At the r2SCAN+rVV10 level, BiPdNbO5 (space group Pm) shows a density of states effective mass of holes mdh of 6.35 m0, an energy separation between the highest and second-highest valence bands at the VBM k-point of 0.75 eV and a smallest separation ΔE_min to the next band for near-edge hole states of 0.55 eV.
At the r2SCAN level, Tl2CuScCl6 (space group Fm-3m) shows a density of states effective mass of holes mdh of 13.599 m0, an energy separation between the highest and second-highest valence bands at the VBM k-point of 0.00 eV, a mean effective mass ratio max(me*, mh*)/min(me*, mh*) of 1.00 and an average effective mass of the heavier carrier of 2.32 m0.
At the r2SCAN level, Ag2PdCl6 (space group R-3) shows a density of states effective mass of holes mdh of 12.248 m0 and an energy separation between the highest and second-highest valence bands at the VBM k-point of 0.00 eV.
According to r2SCAN+rVV10, ZrIBr (space group C2/m) has a density of states effective mass of holes mdh of 1.50 m0, an energy separation between the highest and second-highest valence bands at the VBM k-point of 0.47 eV, a smallest separation ΔE_min to the next band for near-edge hole states of 0.27 eV, a contrast between electron and hole directions of 18.5 and an average effective mass of the heavier carrier of 1.15 m0.
According to r2SCAN+D3, BiI2Br (space group Pnma) has a density of states effective mass of holes mdh of 6.02 m0, an energy separation between the highest and second-highest valence bands at the VBM k-point of 0.00 eV, a smallest separation ΔE_min to the next band for near-edge hole states of 0.00 eV and a limited electron DOS mass of 1.58 m0.
At the r2SCAN level, KYTe2 (space group R-3m) shows a density of states effective mass of holes mdh of 1.115 m0, an energy separation between the highest and second-highest valence bands at the VBM k-point of 0.00 eV and an n-type Fermi surface complexity factor Nv*K* of 4.6.
According to r2SCAN+rVV10, ZrICl (space group C2/m) has a density of states effective mass of holes mdh of 1.79 m0, an energy separation between the highest and second-highest valence bands at the VBM k-point of 0.47 eV, a smallest separation ΔE_min to the next band for near-edge hole states of 0.23 eV, a contrast between electron and hole directions of 22.4 and an average effective mass of the heavier carrier of 1.19 m0.
According to r2SCAN, cubic perovskite rubidium tantalate has a density of states effective mass of holes mdh of 7.683 m0 and an energy separation between the highest and second-highest valence bands at the VBM k-point of 0.00 eV.
According to PBE, Os2HfSn (space group Fm-3m) has a density of states effective mass of holes mdh of 0.355 m0 and an energy separation between the highest and second-highest valence bands at the VBM k-point of 0.00 eV.
According to r2SCAN, InSCl (space group R-3m) has a density of states effective mass of holes mdh of 3.80 m0, an energy separation between the highest and second-highest valence bands at the VBM k-point of 0.00 eV and a smallest separation ΔE_min to the next band for near-edge hole states of 0.00 eV.